Calculated properties

clean Mo(110), reaction MoO2Cl2 → MoO2Cl* + Cl* at a full inhibitor layer of trimethoxy(propyl)silane (bound by Si(nPr)(OMe)3 → SiC5H13O2* + CH2O* + ½ H2; 2.0 per nm²), less one molecule per cell,, 1.54 nm² cell | r2SCAN+rVV10 (remark: an unconfirmed saddle) | Bader atomic charge of the Cl atom taking part in the reaction, at the transition state: -0.65 e
Ru(0001) with 1.0 Cl/nm² on the terrace, etch step *RuO2 + *Cl → RuO2Cl(g) (the Ru is an adatom, and takes Cl from the terrace), 1.01 nm² cell | r2SCAN+rVV10 (remark: a structure isn't fully relaxed) | qTS(Cl) of the reacting atom (Bader): -0.52 e
W(110) with 0.9 Cl/nm² on the terrace, etch step *W + *Cl → WCl(g) (the W is an adatom, and takes Cl from the terrace), 1.13 nm² cell | r2SCAN+rVV10 | qTS(Cl) of the reacting atom (Bader): -0.64 e
NiAl(110) with 1.1 Cl per nm² on its terrace, etch step *Ni + *Cl → NiCl(g) (the Ni is an adatom, and takes Cl from the terrace), 0.92 nm² cell | r2SCAN+rVV10 | qTS(Cl) of the reacting atom (Bader): -0.76 e
Ta(110) with 4.9 Cl per nm² on its terrace, etch step *TaCl3 + *Cl → TaCl4(g) (the Ta is an adatom, and takes Cl from the terrace), 1.23 nm² cell | r2SCAN+rVV10 | qTS(Cl) of the reacting atom (Bader): -0.70 e
Au(111) with 3.4 Cl/nm² on the terrace, etch step *AuCl2 + *Cl → AuCl3(g) (the Au is an adatom, and takes Cl from the terrace), 1.16 nm² cell | r2SCAN+rVV10 (remark: the saddle may be that of another motion) | qTS(Cl) of the reacting atom (Bader): -0.44 e
HfO2(-111) (monoclinic, chlorinated surface, 9.2 Cl/nm²), ligand transfer Cl* + CH3COOH → CH3COO* + HCl, which hands CH3COO to a top Hf atom (originally bonded to 4 O and 3 Cl), 1.31 nm² cell | r2SCAN+rVV10 (remark: includes the strain of a crowded layer) | qTS(Cl) of the reacting atom (Bader): -0.67 e | qTS(H) of the reacting atom (Bader): 0.57 e
4H-SiC(000-1) with single-bilayer steps and hydrogen passivation everywhere but the reaction site, reaction SiHCl3(g) → SiHCl2* + Cl* (dissociative adsorption) at two neighbouring atoms of a step's edge (bare Si and bare Si), 2.62 nm² cell | r2SCAN+rVV10 (remark: its electronic state is in doubt) | Bader atomic charge Q(Cl) of the reacting atom in the transition-state structure: -0.79 e